Q: What does PBEsol give for a Cd(In) center (2-fold site) in In2SnBi2 (C2/m) (1 in 12)?
A: The substitution energy E_sub is 0.1 eV.

Task: estimate the MACE-MPA-0 (machine-learned potential) result for a Ge(Si) center in Ti4Si2CN (P-3m1) (1 in 8).
Answer: substitution energy E_sub 0.0 eV

Task: estimate the PBEsol result for a Sb(Ge) center in Sn2GeSi2 (C2/m) (1 in 6).
Answer: substitution energy E_sub 0.7 eV

Q: What does r2SCAN+SOC give for a Sb(As) center in CdSnPAs (I2_12_12_1) (1 in 8) (remark: doubtful: it includes the strain energy of another functional's geometry)?
A: The substitution energy E_sub is 0.5 eV.

Q: What does PBEsol give for a Cd(Ag) center (site 1 of 2) in TiAg3Zn12 (P4/mmm) (1 in 6)?
A: The substitution energy E_sub is 0.6 eV.

Task: estimate the HSE06 result for a Zn(Na) center in Na2CS3 (C2/c) (1 in 12) (remark: doubtful: it includes the strain energy of another functional's geometry).
Answer: substitution energy E_sub 2.0 eV

Q: What does PBEsol give for a Cd(Sc) center (site 2 of 2) in ScInGaN3 (P3m1) (1 in 6)?
A: The substitution energy E_sub is 5.7 eV.

Q: What does AM05 give for a Te(Si) center (site 2 of 3) in HP2-SiS2 (P2_1/c) (1 in 12) (remark: doubtful: it includes the strain energy of another functional's geometry)?
A: The substitution energy E_sub is 2.8 eV.

Q: What does r2SCAN give for a Ga(Zn) center in Mg5Ag5Zn2 (C2/m) (1 in 6)?
A: The substitution energy E_sub is -0.2 eV.

Q: What does PET-OMat-S (machine-learned potential) give for a Fe(Co) center in YTi2Co2 (I4/mmm) (1 in 10)?
A: The substitution energy E_sub is 0.5 eV.

Q: What does r2SCAN give for a Cd(Hg) center (next to 2 Se and 2 Te) in Hg2Zn4SeTe5 (Cm) (1 in 6)?
A: The substitution energy E_sub is -0.9 eV.

Task: estimate the r2SCAN+rVV10 result for an In(Zn) center in LaZnNiGe2 (I-4m2) (1 in 5).
Answer: substitution energy E_sub 0.8 eV